First-principles data

compound, case, functional, remark, result
vacuum-separated HfO2 (112) slab containing 8 cation planes and constructed from the tetragonal structure (space group P42/nmc), "indexed with a = 3.6 Å, b = 3.6 Å, c = 5.2 Å, 1 × (O → 2 Cl) per 36 Å² surface cell on each side", one-shot HSE06 on r²SCAN+rVV10 orbitals and geometries, not checked against measurements; the bare film is only metastable; it may have no barrier to the lower form; only metastable, "reaction energy relative to the bare film per O replaced by 2 Cl, consuming HCl and releasing H2O (negative if favorable) -2.830 eV; Δ(E_vac − E_VBM) relative to the bare film (bulk VBM, mean of the two faces) 3.30 eV"
vacuum-separated ZrO2 (112) slab containing 8 cation planes and constructed from the tetragonal structure (space group P42/nmc), "1 adsorbed H2O per face per 37 Å² surface unit cell, indices based on a 3.6 × 3.6 × 5.2 Å unit cell", r²SCAN on r²SCAN+rVV10 geometries, the same calculation in r2SCAN+rVV10 missed its lab check; the bare film is only metastable; it may have no barrier to the lower form; only metastable, "average adsorption energy E_ads per H2O molecule, referenced to the clean slab (negative if favourable) -2.212 eV"
a free-standing (112) film of 8 cation layers cut from tetragonal (P42/nmc) Hf0.5Zr0.5O2, "indexed on a 3.6 × 3.6 × 5.2 Å cell, Hf and Zr in alternate planes, with 1 × (O replaced by 2 Cl) on each face per 37 Å² cell", one-shot HSE06 on r²SCAN+rVV10 orbitals and geometries, "not checked against measurements; it may have no barrier to the lower form; rough, as the bare film leaves this phase; only metastable", "reaction energy relative to the bare film per O replaced by 2 Cl, consuming HCl and releasing H2O (negative if favorable) -2.224 eV"